According to DFT (PBE), In₂GaAs₃ [Cc] (+1.5% shear strain between [001] and [010]) has an energy relative to the unstrained structure of 0.534 meV per atom and a shear stress of 0.444 GPa.
According to SevenNet-0 (machine-learned potential), Ag₅CuSn₂ [Pm] (-1.5% uniaxial strain along [100]) has an energy relative to the unstrained structure of 0.418 meV per atom and a stress along the uniaxial loading direction (positive for tension) of -0.495 GPa.
According to DFT (PBEsol), MgGeN₂ [R3̄m] (+2% biaxial strain in the (0001) plane) has an energy relative to the unstrained structure of 12.40 meV per atom and a mean in-plane stress σ_∥ (positive = tensile) of 10.06 GPa.
At the EAM (force field) level, MoAl2 [P4/mmm] (-1.5% biaxial strain in the (001) plane) shows an energy relative to the unstrained structure of 2.762 meV per atom and a mean in-plane stress σ_∥ (positive = tensile) of -1.340 GPa.
At the PET-MAD-S 1.6 (machine-learned potential) level, HfSn₃O₈ [P2/m] (+2.4% biaxial strain in the (001) plane, other dimensions held) shows an energy relative to the unstrained structure of 21.00 meV per atom and a mean in-plane stress σ_∥ (positive = tensile) of 10.81 GPa.
According to r2SCAN meta-GGA, ordered W₀.₅Mo₀.₅O₃ [Pc] (+1.2% shear strain between [001] and [010]) has an energy relative to the unstrained structure of 0.233 meV per atom and a shear stress of 0.459 GPa.
At the DFT (PBE) level, ScGa₂AlN₄ [Pm] (+1% uniaxial strain along [010]) shows an energy relative to the unstrained structure of 0.851 meV per atom and a stress along the uniaxial loading direction (positive for tension) of 2.304 GPa.
According to PET-MAD-S 1.6+D3(BJ) (machine-learned potential), Mo4SSe7 [P3m1] (+2% biaxial strain in the (0001) plane, other dimensions held) has an energy relative to the unstrained structure of 9.460 meV per atom and a mean in-plane stress σ_∥ (positive = tensile) of 3.578 GPa.
According to DFT (PBEsol), cubic LaTiO₃ (+2.4% biaxial strain in the (001) plane) (remark: doubtful) has an energy relative to the unstrained structure of 14.08 meV per atom.
According to SevenNet-l3i5 (machine-learned potential), GeSiO4 [Cmmm] (-2.4% uniaxial strain along [100]) has an energy relative to the unstrained structure of 7.711 meV per atom and a stress along the uniaxial loading direction (positive for tension) of -11.99 GPa.
At the DFT (PBEsol) level, ordered In₀.₅Ga₀.₅Sb [P3m1] (-1.2% biaxial strain in the (10-10) plane) shows an energy relative to the unstrained structure of 2.822 meV per atom and a mean in-plane stress σ_∥ (positive = tensile) of -1.169 GPa.
According to rigid-ion Morse (force field), Li₂Si₂O₅ [Ccc2] (+3% biaxial strain in the (001) plane, other dimensions held) has an energy relative to the unstrained structure of 12.31 meV per atom and a mean in-plane stress σ_∥ (positive = tensile) of 5.116 GPa.
According to DFT (PBE), ordered Si₀.₅Ge₀.₅ [Pmma] (+1.2% uniaxial strain along [001]) has an energy relative to the unstrained structure of 0.996 meV per atom and a stress along the uniaxial loading direction (positive for tension) of 1.268 GPa.
According to MEAM (force field), Fe₂Co₃Ni₃ [P4̄m2] (-1.6% biaxial strain in the (001) plane) has an energy relative to the unstrained structure of 5.080 meV per atom and a mean in-plane stress σ_∥ (positive = tensile) of -4.645 GPa.
At the PET-OMAD-S (machine-learned potential) level, Ru2IrAg [Pmm2] (+0.5% biaxial strain in the (001) plane) shows an energy relative to the unstrained structure of 0.938 meV per atom and a mean in-plane stress σ_∥ (positive = tensile) of 2.083 GPa.
At the rigid-ion Morse (force field) level, ordered Sn₀.₇₅Si₀.₂₅O₂ [Immm] (+0.75% biaxial strain in the (001) plane) shows an energy relative to the unstrained structure of 1.744 meV per atom and a mean in-plane stress σ_∥ (positive = tensile) of 3.314 GPa.